| formula | symmetry | theory | result |
|---|---|---|---|
| tetragonal Fe₃Co₄ | P4/mmm, no. 123 | DFT-r2SCAN | net magnetization 2.32 μB/atom |
| rhombohedral K₃Li₄Lu₇SnO₁₆ | R3m, no. 160 | DFT-HSE06 | formation energy per atom -2.77 eV atom⁻¹ |